{"formula": "RbBaBeF5", "sg": "No. 156", "xc": "r²SCAN", "volume [Å³ per atom]": 16.2}
{"formula": "KGe5As5P2", "sg": "No. 26", "xc": "r²SCAN, of the electrons alone, at long wavelengths", "birefringence": 1.079, "refractive index": 2.781}